First-principles data

[hybrid DFT (HSE06)] Ge dangling bond back-bonded to three Ge atoms, plus added SH, near the Al2O3/Ge(001) interface, interface 2 (lower Ge(001) face in contact with Al2O3), 0.5 Å into the Ge (remark: one site in one model; the site was built around H, so may be tight; a lower structure may be missing; not checked against measurements): passivation reaction energy (negative if exothermic) exchanging atoms with orthorhombic S8 and H2 molecules (Fermi level at mid-gap of Ge) = -0.19 eV, passivation energy with H2S, releasing 1/2 H2 (negative if exothermic, Fermi level at Ge midgap) = 0.24 eV
[DFT (r2SCAN)] Ga dangling bond (backed by three N) with added SH near the interface of Al2O3 on Al0.25Ga0.75N(0001), depth 0.8 Å in the Al0.25Ga0.75N, Ga-polar (0001) face against Al2O3, interface 1 (remark: one site in one model; the site was built around H, so may be tight; a lower structure may be missing; its depth differs with its charge; not checked against measurements): passivation reaction energy (negative if exothermic) exchanging atoms with orthorhombic S8 and H2 molecules (Fermi level at mid-gap of Al0.25Ga0.75N) = 0.49 eV, defect passivation reaction energy from H2S evolving 1/2 H2, exothermic negative, E_F at midgap of Al0.25Ga0.75N = 0.77 eV
[HISS] a C dangling bond (backed by three Si) with added SH near the interface of SiO2 on the polar faces of 4H-SiC, 1.0 Å into the 4H-SiC from interface 2, the C face, (000-1), of 4H-SiC against SiO2 (remark: one site in one model; the site was built around H, so may be tight; a lower structure may be missing; its depth differs with its charge; not checked against measurements): passivation reaction energy (negative if exothermic) exchanging atoms with orthorhombic S8 and H2 molecules (Fermi level at mid-gap of 4H-SiC) = 0.33 eV, H2S-based passivation reaction energy with 1/2 H2 by-product (negative if exothermic), Fermi energy at mid-gap of 4H-SiC = 0.83 eV